Computed values

Crystal, System, Theory, Remark, Vineyard attempt frequency (along [11-2]) [THz]
Pd vacancy on the Pd/Si-terminated (11-21) surface of Fe2P-type Pd2Si, outermost atoms shifted to the lowest-energy configuration found without enlarging the as-cut cell, r2SCAN, "not checked against measurements; the vibrations may not be converged with the k-points; the crystal distorts easily, so it may depend on the cell; may be far off, as the crystal is nearly unstable; the path runs obliquely to this direction", 2.5